Computed values

[HSE] Y4Zn3Al (space group Pmmm), neutral Al vacancy, 32-atom cell: density of states within about 0.4 eV of the Fermi energy = 0.643 states/eV per atom
[HSEsol] ScRhCuAl (space group F-43m, No. 216): density of states within about 0.4 eV of the Fermi energy = 0.429 states/eV per atom
[GGA-PBEsol] Ta3NbV6Si6 (space group Amm2), W substituting for Ta (next to 5 Si, 2 Ta and 8 V), 1 in 6: density of states within about 0.4 eV of the Fermi energy = 0.734 states/eV per atom
[HSE] La2Pt4ZnGa3 (space group P-4m2, No. 115): density of states within about 0.4 eV of the Fermi energy = 0.551 states/eV per atom
[AM05] MnP-type vanadium(II) sulfide: density of states within about 0.4 eV of the Fermi energy = 0.892 states/eV per atom
[HSE] Y2NiAl8 (space group P4/mmm, No. 123), Vac_Al^× defect (site 3 of 3), simulation box of 33 atoms: density of states within about 0.4 eV of the Fermi energy = 0.263 states/eV per atom
[GGA-PBEsol] ScInMnSe3 (space group Cmcm, No. 63), Tl_In defect, 1/6 substitution (remark: not the ground state): density of states within about 0.4 eV of the Fermi energy = 0.295 states/eV per atom, spin polarization near EF = -26.14 %, net spin magnetic moment per cell = 28.06 μ_B, maximum site-projected spin moment = 3.854 μ_B
[N12] Y5Ge3 (space group Fmmm): density of states within about 0.4 eV of the Fermi energy = 1.000 states/eV per atom
[HSE06+D3(BJ)] In4SSe2Te3 (space group Cm), Bi substituting for Te (site 1 of 3), 1 in 9: density of states within about 0.4 eV of the Fermi energy = 0.189 states/eV per atom
[WC] HfTiZr8In2 (space group C2/m): density of states within about 0.4 eV of the Fermi energy = 1.252 states/eV per atom
[LDA] Ru2Al3 (space group I4/mmm, No. 139), Si_Ru defect, 1/10 substitution: density of states within about 0.4 eV of the Fermi energy = 0.317 states/eV per atom
[r²SCAN] MnCu3Te4 (space group P-43m, No. 215), Vac_Mn^× defect, simulation box of 32 atoms: density of states within about 0.4 eV of the Fermi energy = 0.625 states/eV per atom, spin polarization near EF = 14.25 %, net spin magnetic moment per cell = 9.429 μ_B, maximum site-projected spin moment = 3.924 μ_B
[GGA-PBEsol] TaNb14Rh (space group P4/mmm, No. 123), Vac_Nb^× defect (site 3 of 5), simulation box of 32 atoms: density of states within about 0.4 eV of the Fermi energy = 1.066 states/eV per atom
[HSE12s] Mg8Ag2In (space group Imm2, No. 44), Ga_In defect, 1/4 substitution: density of states within about 0.4 eV of the Fermi energy = 0.284 states/eV per atom
[r2SCAN-L] Mo3W5Cr (space group Imm2): density of states within about 0.4 eV of the Fermi energy = 0.565 states/eV per atom
[GGA-PBEsol] LaZr4Se8 (space group R-3m, No. 166), Hf_Zr defect (site 2 of 2), 1/16 substitution: density of states within about 0.4 eV of the Fermi energy = 0.385 states/eV per atom
[rMS-RPBEl] VNi (space group P4/nmm), Co substituting for Ni, 1 in 16: density of states within about 0.4 eV of the Fermi energy = 0.873 states/eV per atom
[LDA] Sr2Ir2GaGe (space group P4mm, No. 99), In_Ge defect, 1/4 substitution: density of states within about 0.4 eV of the Fermi energy = 0.450 states/eV per atom
[HSE] Ta12MoW5 (space group P-1, No. 2), two solute atoms near each other: density of states within about 0.4 eV of the Fermi energy = 0.797 states/eV per atom
[r²SCAN] Hf5AlPb2 (space group I4/mcm, No. 140): density of states within about 0.4 eV of the Fermi energy = 0.750 states/eV per atom
[LDA] NiGaF6 (space group R-3, No. 148), Zn_Ga defect, 1/4 substitution: density of states within about 0.4 eV of the Fermi energy = 0.312 states/eV per atom, spin polarization near EF = 61.14 %, net spin magnetic moment per cell = 3 μ_B, maximum site-projected spin moment = 0.736 μ_B
[GGA-PBEsol] Ta16V2N9 (space group Cm, No. 8), widely separated impurity pair: density of states within about 0.4 eV of the Fermi energy = 0.412 states/eV per atom, energy of the pair relative to the two isolated defects = -0.050 eV
[LDA] TaV3Te8 (space group P-6m2), neutral V interstitial, 36-atom cell (remark: doubtful): density of states within about 0.4 eV of the Fermi energy = 0.727 states/eV per atom, spin polarization near EF = 3.98 %, net spin magnetic moment per cell = 5.261 μ_B, maximum site-projected spin moment = 2.317 μ_B
[r²SCAN] Y3Ru2Ni (space group P4/mmm, No. 123): density of states within about 0.4 eV of the Fermi energy = 0.490 states/eV per atom, modulus of rigidity (Hill average) = 48.57 GPa, VRH Young's modulus = 126.6 GPa, elastic stiffness constant C11 = 203.6 GPa, elastic stiffness constant C12 = 60.13 GPa, elastic stiffness constant C13 = 62.66 GPa
[r²SCAN] La3Ru (space group Pnma), Zr substituting for La (site 1 of 2), 8.33% Zr: density of states within about 0.4 eV of the Fermi energy = 1.110 states/eV per atom
[optB86b-vdW] Pd2Si (space group P-62m): density of states within about 0.4 eV of the Fermi energy = 0.224 states/eV per atom
[r2SCAN+rVV10] AgCu2MnSe4 (space group I-42m, No. 121), Pb_Mn defect, 1/4 substitution: density of states within about 0.4 eV of the Fermi energy = 0.637 states/eV per atom, spin polarization near EF = 17.56 %, net spin magnetic moment per cell = 7.338 μ_B, maximum site-projected spin moment = 3.921 μ_B
[HSE] Hf2ZrNi4Si4 (space group Immm, No. 71): density of states within about 0.4 eV of the Fermi energy = 0.239 states/eV per atom
[v2-sregTM] Sc4Pd2Al (space group R-3m), neutral Pd vacancy, 28-atom cell: density of states within about 0.4 eV of the Fermi energy = 0.895 states/eV per atom
[GGA-PBEsol] Sc3Sb2Te (space group P63/mmc, No. 194): density of states within about 0.4 eV of the Fermi energy = 0.392 states/eV per atom
[r2SCAN+rVV10] Ti4P3 (space group I-43d, No. 220), Vac_P^× defect, simulation box of 28 atoms: density of states within about 0.4 eV of the Fermi energy = 0.590 states/eV per atom
[HSE] La3Ag3In (space group P-1, No. 2): density of states within about 0.4 eV of the Fermi energy = 0.826 states/eV per atom